Simulation summary

moganite (O2Si) [C2/c], hole-type charge carriers
functional: r²SCAN + spin-orbit coupling
remark: The holes are so heavy that they may hop rather than move in bands, which the calculation assumes
thermopower at 600 K for a doping level of 1e+18 cm⁻³: 850 uV/K
thermopower at 600 K for a doping level of 1e+19 cm⁻³: 652 uV/K
thermopower at 600 K for a doping level of 1e+20 cm⁻³: 454 uV/K
thermopower at 600 K for a doping level of 1e+21 cm⁻³: 258 uV/K

B2 AlRh, hole-type charge carriers
functional: HSE06 + spin-orbit coupling
thermopower at 600 K for a doping level of 1e+18 cm⁻³: -6 uV/K
thermopower at 600 K for a doping level of 1e+19 cm⁻³: -6 uV/K
thermopower at 600 K for a doping level of 1e+20 cm⁻³: -6 uV/K
thermopower at 600 K for a doping level of 1e+21 cm⁻³: -5 uV/K